DFT results

PBEsol on HSE06 geometries gives the mean line of the regular O atoms inside the amorphous InGa3Zn2O8 in a stack of amorphous HfO2 on amorphous InGa3Zn2O8 (remark: one small model of the interface) a standard deviation of the initial-state O 1s core-level shift across atoms of 0.37 eV.